| formula | functional | remark | longitudinal speed of sound [km/s] | transverse sound velocity v_t [km/s] |
|---|---|---|---|---|
| a-Si₂₁.₂P₆.₆B₃Al₂.₃O₆₆.₉ | r2SCAN+rVV10 | a learned potential made the glass | 5.64 | 3.36 |
| a-Si₂₃.₁Mg₁₇.₁B₂.₆O₃₇.₂N₂₀ | r2SCAN+rVV10 | a learned potential made the glass | 7.72 | 4.32 |
| a-Al₁₃.₄B₉.₃Si₈.₂Ge₆.₃O₆₂.₉ | r2SCAN+rVV10 | a learned potential made the glass | 5.28 | 2.97 |
| a-Si₁₇.₅Al₁₁.₇B₇.₃O₆₃.₅ | r2SCAN+rVV10 | a learned potential made the glass | 6.00 | 3.53 |
| a-Al₂₇Si₉.₁B₇.₄O₃₀N₂₆.₆ | r2SCAN+rVV10 | a learned potential made the glass | 8.66 | 4.83 |
| a-B₂₃.₄Mg₂₀.₈O₅₅.₈ | r2SCAN+rVV10 | a learned potential made the glass | 6.71 | 3.60 |
| a-Si₂₉B₇.₇O₅₀.₆N₁₂.₇ | r2SCAN+rVV10 | a learned potential made the glass; the cells have voids | 6.40 | 3.72 |
| a-B₁₈Al₁₂.₈Y₉.₂O₆₀ | r2SCAN+rVV10 | a learned potential made the glass | 6.05 | 3.17 |
| a-Si₂₂.₂Mg₁₆.₄B₃.₄O₄₂.₄N₁₅.₇ | r2SCAN+rVV10 | a learned potential made the glass | 7.33 | 4.15 |
| a-Si₂₇Sr₅Al₁.₈B₁.₈O₆₄.₄ | r2SCAN+rVV10 | a learned potential made the glass | 5.15 | 3.01 |
| amorphous Si90B10 oxynitride with 20% N | r2SCAN+rVV10 | a learned potential made the glass | 6.49 | 3.81 |
| a-Si₂₀.₃Al₉.₂B₆.₉Zr₁.₉O₄₈.₁N₁₃.₆ | r2SCAN+rVV10 | a learned potential made the glass | 6.40 | 3.75 |
| amorphous Si77B23 oxynitride with 77% N | r2SCAN+rVV10 | a learned potential made the glass | 9.27 | 5.32 |
| a-B₂₆.₄Ba₆.₈Si₆.₈O₆₀ | r2SCAN+rVV10 | a learned potential made the glass | 4.51 | 2.44 |
| amorphous Al44Si26B18Mg12 oxynitride with 8% N | r2SCAN+rVV10 | a learned potential made the glass | 6.92 | 3.85 |
| a-Al₂₃.₆B₂₁.₈O₂₇.₉N₂₆.₈ | r2SCAN+rVV10 | a learned potential made the glass | 8.23 | 4.51 |
| a-Zn₁₆.₁B₉.₇Ge₇.₃Si₇.₃O₅₉.₇ | r2SCAN+rVV10 | a learned potential made the glass | 5.16 | 2.72 |
| a-Si₃₃.₂B₈.₃O₁₈.₂N₄₀.₄ | r2SCAN+rVV10 | a learned potential made the glass | 9.01 | 5.24 |